Calculated properties

Pt₂Si₃ [P6₃/mmc, #194] by r2SCAN → cell volume per atom 16 Å^3/atom